RuCpEt(CO)2 adsorbed on amorphous SiO2 with 4.1 F per nm², molecular adsorption, coverage 0.69 nm⁻² by RPBE-D3//r2SCAN+rVV10 (remark: not checked against measurements; one small patch, and a learned potential made the glass; the surface is metastable, as it has a lower form) → binding energy to the surface (negative if bound) -0.73 eV